Computed values

Within scalar-relativistic PBE0, an isolated Be⁰–Lu⁰ atom pair (lowest potential curve found, separated-atom asymptote set to zero) (remark: not checked against measurements) is found to have an interaction energy at a separation of 1.6 Å of 4.523 eV, an interaction energy at a separation of 1.8 Å of 2.095 eV, an interaction energy at a separation of 2 Å of 0.583 eV, an interaction energy at a separation of 2.2 Å of -0.124 eV and an interaction energy at a separation of 2.4 Å of -0.510 eV. Within PBEsol ΔSCF on r2SCAN+rVV10 geometries, a C atom (bonded to H and 2 C, and to 2 Mo of the surface) of intact adsorbed aniline on bare Mo(110) (coverage 0.89 per nm²) (remark: not checked against measurements) is found to have a C 1s BE shift from C coordinated to H and 2 C in gaseous aniline (bonds to heavy atoms 1.39 and 1.39 Å), aligned to the vacuum level by adding the WF of the adsorbate-free surface of -0.67 eV. Within optB88-vdW//rev-vdW-DF2, the reaction Hf(N(CH3)2)(NH2)* → Hf(N(CH3)2)(NH)* + H* on Hf/N-terminated HfN(100) (remark: this method puts whole depositions too far uphill; the program warned about an electronic state) is found to have an energy of reaction with all species adsorbed separately of -0.40 eV. Within HSE06 on r2SCAN geometries, an O atom (bonded to 1 Ga and 2 Zn; 3.47 Å from the defect) at interstitial H (charge +1; as a hydroxyl; nearest metals Zn at 2.6 Å, Zn at 2.7 Å, Zn at 2.8 Å, Zn at 3.0 Å and Zn at 3.0 Å) in amorphous Ga-Zn oxide (Ga:Zn = 1:5) (remark: such values missed their lab check; a learned potential made the glass; includes a lasting rearrangement of the glass) is found to have an electric quadrupole coupling constant C_Q of the O-17 nucleus of 4.40 MHz. F⁻ attack on a SiH(GeH₃)F-GeH₃ cluster representing SiGe with Si–Ge bond rupture in aqueous medium (3 extra explicit H2O, [etchant] = 1 M, associative pathway) was studied in ωB97M-V/C-PCM//B3LYP-D4 (remark: this method missed its lab check; no saddle was found, so a constrained structure stands in for it), where its free-energy change at 25 °C on going from the isolated reactants to the third transition state (formation of the Si-O bond) equals 29.4 kJ mol⁻¹. Within r2SCAN, Al₄Pt₄Ba₃ [Cmcm, #63] (r2SCAN cell and atomic positions, with c > a > b) is found to have a G/A (ballistic) across (001) of 0.286 ×10¹⁵ S/m², a G/A (ballistic) across (100) of 0.271 ×10¹⁵ S/m², a G/A (ballistic) across (010) of 0.217 ×10¹⁵ S/m², a G/A (ballistic) across (110) of 0.247 ×10¹⁵ S/m², a G/A (ballistic) across (101) of 0.285 ×10¹⁵ S/m² and a G/A (ballistic) across (011) of 0.254 ×10¹⁵ S/m². Within r2SCAN-D4/SMD//B3LYP-D4, the aqueous cleavage of the Ga-N bond of GaCl2(H2O)-NH2 (a cluster model of GaN) by HBr (3 further explicit waters, etchant at 1 mol/L, its parts already together, a path on which the metal first binds the new group) (remark: this method missed its lab check; the change with temperature is unreliable; the metal has fewer neighbors than in many solids, so may react far more easily than its film; the metal may hold too few waters; ωB97M-V's barriers on metals are below measured ones) is found to have a log10(k_Eyring/s⁻¹) per bond at 80 °C with 1 mol/L pre-associated etchant of 5.0. the gas-phase dissociative ionization e⁻ + TaF4Cl → TaF3Cl + F⁺ + 2 e⁻ was studied in r2SCAN-D4//ωB97X-D3(BJ) (remark: not checked against measurements), where its thermochemical threshold at 0 K equals 23.52 eV. the reaction Co(acac)3(g) + 2 SiH2Cl2(g) → CoSi2(s) + 2 CH3CCH(g) + 3 CH2CO(g) + 3 CO(g) + 7/2 H2(g) + 4 HCl(g) (acac: acetylacetonate) was studied in ωB97M(2) with measured sublimation enthalpies and rev-vdW-DF2's formation energy of the solid (remark: the same calculation in ωB97M-V missed its lab check), where its ΔH_298K for the reaction equals 13.02 eV. The F–vacancy complex (FO–VO) in quartz (SiO₂) [P3₂21, #154] (lowest-energy configuration for each charge state) was studied in r2SCAN (remark: not checked against measurements), where its relaxation volume ΔV_rel of the +1 charge state, Fermi energy at the valence band edge equals -12.9 Å3, its relaxation volume ΔV_rel of the +1 charge state, Fermi energy at the conduction band edge equals 2.1 Å3, its change in formation energy per unit tensile biaxial strain in the (001) plane for charge state +1 with the Fermi level at the valence band maximum equals 59 meV/%, its minimum ∂E_form/∂ε over orientations, uniaxial tension along [100] with lateral relaxation, charge state +1, Fermi level at E_v equals 0 meV/% and its maximum strain derivative of the defect formation energy over orientations, uniaxial tension along [100], charge state +1, Fermi level at the VBM equals 56 meV/%. Within RPBE + transition-state theory with r2SCAN vibrations, the Al vacancy on Li-terminated L12 Al3Li(100) (surface atoms repositioned to the most stable arrangement identified in the cell of the ideal termination) (remark: the same calculation in r2SCAN missed its lab check on pure metals' adatoms; this form of the face wouldn't be stable in equilibrium) is found to have a log10 of the single-defect diffusivity in cm² s⁻¹ at 300 °C of -6.7. gaseous AlH3(thf) (name: trihydrido(tetrahydrofuran)aluminium) was studied in PBE0-D3(BJ)//ωB97X-D3(BJ) (remark: not checked against measurements; the ion is at best metastable), where its vertical electron detachment energy of the weakly bound anionic fragment complex equals 1.36 eV.